Simulation summary

At the ωB97M-V/SMD//B3LYP-D4 level, the second transition state in the aqueous cleavage of the Si-O bond of SiF3-OGe(OH)3 (a cluster model of SiGe's oxide) by HF (3 further explicit waters, etchant at 1 mol/L, associative path; at this point: Si-O forms and H transfer) shows a Si–O(leaving group) Wiberg bond index of 0.61, a partial charge on the central Si from IAO population analysis of 2.03 e, an IAO partial charge of the leaving oxygen atom of -0.94 e and a WBI(Si–O, forming) of 0.07.

At the ωB97M-V/SMD//B3LYP-D4 level, the fifth transition state in the aqueous cleavage of the Si-O bond of Si(NHSiH3)2(OH)-OSiH3 (a cluster model of silicon oxynitride) by HF with H3O⁺ (3 further explicit waters, etchant at 1 mol/L, its parts already together, associative path; at this point: Si-O breaks) shows a Si–O(leaving group) Wiberg bond index of 0.07, a partial charge on the central Si from IAO population analysis of 1.87 e and an IAO partial charge of the leaving oxygen atom of -0.90 e.

At the ωB97M-V/SMD//B3LYP-D4 level, the third intermediate in the aqueous cleavage of the Si-O bond of SiF3-OSiF3 (a cluster model of SiO2) by HF with H3O⁺ (3 further explicit waters, etchant at 1 mol/L, its parts already together, associative path; at this point: adduct) shows a Si–O(leaving group) Wiberg bond index of 0.30, a partial charge on the central Si from IAO population analysis of 2.02 e and an IAO partial charge of the leaving oxygen atom of -0.86 e.

According to ωB97M-V/SMD//B3LYP-D4, the third transition state in the aqueous cleavage of the Si-O bond of Si(NHSiH3)2(OH)-OSiH3 (a cluster model of silicon oxynitride) by acid hydrolysis with H3O⁺ (3 further explicit waters, etchant at 1 mol/L, associative path; at this point: Si-O forms) has a Si–O(leaving group) Wiberg bond index of 0.66, a partial charge on the central Si from IAO population analysis of 1.80 e, an IAO partial charge of the leaving oxygen atom of -1.02 e and a WBI(Si–O, forming) of 0.16.

According to ωB97M-V/SMD//B3LYP-D4, the first TS on the Si–O cleavage pathway for water attack on the SiO2 model cluster Si(OSiH3)3-OH in aqueous solution (3 further explicit waters, in pure water, associative path; at this point: Si-O forms) has a Si–O(leaving group) Wiberg bond index of 0.78, a partial charge on the central Si from IAO population analysis of 1.88 e, an IAO partial charge of the leaving oxygen atom of -0.91 e and a WBI(Si–O, forming) of 0.23.

According to ωB97M-V/SMD//B3LYP-D4, the fourth transition state in the aqueous cleavage of the Si-O bond of Si(NH2)3-OSiH3 (a cluster model of silicon oxynitride) by HF (3 further explicit waters, etchant at 1 mol/L, associative path; at this point: Si-O breaks) has a Si–O(leaving group) Wiberg bond index of 0.06, a partial charge on the central Si from IAO population analysis of 1.85 e and an IAO partial charge of the leaving oxygen atom of -1.06 e.

According to ωB97M-V/SMD//B3LYP-D4, the third transition state in the aqueous cleavage of the Si-O bond of Si(OH)3-OAl(OH)2(H2O) (a cluster model of a silicate of Al) by HF with H3O⁺ (3 further explicit waters, etchant at 1 mol/L, its parts already together, associative path; at this point: Si-O breaks) has a Si–O(leaving group) Wiberg bond index of 0.20, a partial charge on the central Si from IAO population analysis of 1.96 e and an IAO partial charge of the leaving oxygen atom of -0.91 e.

At the ωB97M-V/SMD//B3LYP-D4 level, the third transition state in the aqueous cleavage of the Si-O bond of Si(OH)3-OB(OH)2 (a cluster model of borosilicate glass) by HF (3 further explicit waters, etchant at 1 mol/L, associative path; at this point: Si-O breaks) shows a Si–O(leaving group) Wiberg bond index of 0.22, a partial charge on the central Si from IAO population analysis of 1.97 e and an IAO partial charge of the leaving oxygen atom of -0.72 e.

According to ωB97M-V/SMD//B3LYP-D4, the fourth transition state in the aqueous cleavage of the Si-O bond of SiF2-O in the ring SiF2O(SiH2O)2 (a cluster model of strained SiO2) by HF2⁻ (3 further explicit waters, etchant at 1 mol/L, associative path; at this point: Si-O breaks and H transfer) has a Si–O(leaving group) Wiberg bond index of 0.16, a partial charge on the central Si from IAO population analysis of 1.97 e and an IAO partial charge of the leaving oxygen atom of -0.89 e.

According to ωB97M-V/SMD//B3LYP-D4, the fourth transition state in the aqueous cleavage of the Si-O bond of SiF3-OB(OH)3⁻ (a cluster model of borosilicate glass) by F⁻ (3 further explicit waters, etchant at 1 mol/L, associative path; at this point: Si-O breaks) (remark: continuum solvation is poor at so high a charge) has a Si–O(leaving group) Wiberg bond index of 0.08, a partial charge on the central Si from IAO population analysis of 2.02 e and an IAO partial charge of the leaving oxygen atom of -0.80 e.

At the ωB97M-V/SMD//B3LYP-D4 level, the transition state in the aqueous cleavage of the Si-O bond of Si(OSiH3)2(CH3)-OSiH3 (a cluster model of a low-k organosilicate) by acetic acid (3 further explicit waters, etchant at 1 mol/L, direct path with no adduct; at this point: Si-O forms, Si-O breaks and 4 H transfers) shows a Si–O(leaving group) Wiberg bond index of 0.52, a partial charge on the central Si from IAO population analysis of 1.75 e, an IAO partial charge of the leaving oxygen atom of -0.99 e and a WBI(Si–O, forming) of 0.35.

According to ωB97M-V/SMD//B3LYP-D4, the TS2 structure for aqueous-phase Si–O scission of Si(OH)3-OSi(OH)3 (a molecular model of SiO2) by the OH⁻ anion (4 further explicit waters, etchant at 1 mol/L, associative path; at this point: Si-O breaks) has a Si–O(leaving group) Wiberg bond index of 0.27, a partial charge on the central Si from IAO population analysis of 1.88 e and an IAO partial charge of the leaving oxygen atom of -1.05 e.

At the ωB97M-V/SMD//B3LYP-D4 level, the third transition state in the aqueous cleavage of the Si-O bond of SiF3-OSiH3 (a cluster model of SiO2) by NH3 (3 further explicit waters, etchant at 1 mol/L, associative path; at this point: 2 H transfers) shows a Si–O(leaving group) Wiberg bond index of 0.44, a partial charge on the central Si from IAO population analysis of 1.93 e and an IAO partial charge of the leaving oxygen atom of -0.91 e.

At the ωB97M-V/SMD//B3LYP-D4 level, the first transition state in the aqueous cleavage of the Si-O bond of Si(OH)2-O in the ring Si(OH)2O(SiH2O)3 (a cluster model of SiO2) by HF (3 further explicit waters, etchant at 1 mol/L, associative path; at this point: Si-F forms and 2 H transfers) shows a Si–O(leaving group) Wiberg bond index of 0.62, a partial charge on the central Si from IAO population analysis of 1.91 e, an IAO partial charge of the leaving oxygen atom of -1.02 e and a WBI(Si–F, forming) of 0.25.

According to ωB97M-V/SMD//B3LYP-D4, the second transition state in the aqueous cleavage of the Si-O bond of SiF3-OSO2OH (a cluster model of SiO2 in sulfuric acid) by water (3 further explicit waters, in pure water, associative path; at this point: H transfer) has a Si–O(leaving group) Wiberg bond index of 0.62, a partial charge on the central Si from IAO population analysis of 2.03 e and an IAO partial charge of the leaving oxygen atom of -0.95 e.

At the ωB97M-V/SMD//B3LYP-D4 level, the second transition state in the aqueous cleavage of the Si-O bond of Si(OH)3-OSiH3 (a cluster model of SiO2) by NH2O⁻ (3 further explicit waters, etchant at 1 mol/L, associative path; at this point: Si-O breaks) shows a Si–O(leaving group) Wiberg bond index of 0.22, a partial charge on the central Si from IAO population analysis of 1.88 e and an IAO partial charge of the leaving oxygen atom of -1.06 e.

According to ωB97M-V/SMD//B3LYP-D4, the first intermediate in the aqueous cleavage of the Si-O bond of Si(OSiH3)F2-OSiH3 (a cluster model of SiO2) by HO2⁻ (keeping its O-O bond) (3 further explicit waters, etchant at 1 mol/L, associative path; at this point: adduct) has a Si–O(leaving group) Wiberg bond index of 0.65, a partial charge on the central Si from IAO population analysis of 1.93 e and an IAO partial charge of the leaving oxygen atom of -1.00 e.

According to ωB97M-V/SMD//B3LYP-D4, the first transition state in the aqueous cleavage of the Si-O bond of SiF3-OB(OH)2 (a cluster model of borosilicate glass) by OH⁻ (3 further explicit waters, etchant at 1 mol/L, associative path; at this point: Si-O forms and H transfer) has a Si–O(leaving group) Wiberg bond index of 0.80, a partial charge on the central Si from IAO population analysis of 2.10 e, an IAO partial charge of the leaving oxygen atom of -0.88 e and a WBI(Si–O, forming) of 0.13.

According to ωB97M-V/SMD//B3LYP-D4, the second transition state in the aqueous cleavage of the Si-O bond of Si(OSiH3)F2-OSiH3 (a cluster model of SiO2) by HO2⁻ (keeping its O-O bond) (3 further explicit waters, etchant at 1 mol/L, associative path; at this point: Si-O forms) has a Si–O(leaving group) Wiberg bond index of 0.58, a partial charge on the central Si from IAO population analysis of 1.92 e, an IAO partial charge of the leaving oxygen atom of -1.00 e and a WBI(Si–O, forming) of 0.10.

According to ωB97M-V/SMD//B3LYP-D4, the intermediate in the aqueous cleavage of the Si-O bond of Si(CH3)2(OH)-OSi(OH)3 (a cluster model of a low-k organosilicate) by acid hydrolysis with H3O⁺ (3 further explicit waters, etchant at 1 mol/L, associative path; at this point: adduct) has a Si–O(leaving group) Wiberg bond index of 0.37, a partial charge on the central Si from IAO population analysis of 1.67 e and an IAO partial charge of the leaving oxygen atom of -0.85 e.

At the ωB97M-V/SMD//B3LYP-D4 level, the second transition state in the aqueous cleavage of the Si-O bond of SiF3-OSiH3 (a cluster model of SiO2) by F⁻ with NH4⁺ (3 further explicit waters, etchant at 1 mol/L, its parts already together, associative path; at this point: Si-O forms) shows a Si–O(leaving group) Wiberg bond index of 0.64, a partial charge on the central Si from IAO population analysis of 2.02 e, an IAO partial charge of the leaving oxygen atom of -1.01 e and a WBI(Si–O, forming) of 0.07.

At the ωB97M-V/SMD//B3LYP-D4 level, the first intermediate in the aqueous cleavage of the Si-O bond of SiF3-OB(OH)3⁻ (a cluster model of borosilicate glass) by HF with H3O⁺ (3 further explicit waters, etchant at 1 mol/L, its parts already together, associative path; at this point: adduct) shows a Si–O(leaving group) Wiberg bond index of 0.72, a partial charge on the central Si from IAO population analysis of 2.04 e and an IAO partial charge of the leaving oxygen atom of -0.90 e.

At the ωB97M-V/SMD//B3LYP-D4 level, the first transition state in the aqueous cleavage of the Si-O bond of Si(OH)2F-OSiH3 (a cluster model of SiO2) by acid hydrolysis with H3O⁺ (2 further explicit waters, etchant at 1 mol/L, associative path; at this point: Si-O forms and H transfer) shows a Si–O(leaving group) Wiberg bond index of 0.54, a partial charge on the central Si from IAO population analysis of 1.94 e, an IAO partial charge of the leaving oxygen atom of -0.94 e and a WBI(Si–O, forming) of 0.31.

According to ωB97M-V/SMD//B3LYP-D4, the second intermediate state on the reaction path for Si–O bond rupture by HF in water-solvated Si(OH)3-OSi(OSiH3)3 (cluster model for SiO2) (3 further explicit waters, etchant at 1 mol/L, associative path; at this point: adduct) has a Si–O(leaving group) Wiberg bond index of 0.64, a partial charge on the central Si from IAO population analysis of 1.91 e, an IAO partial charge of the leaving oxygen atom of -1.01 e and a Si-F Wiberg bond order (new bond) of 0.46.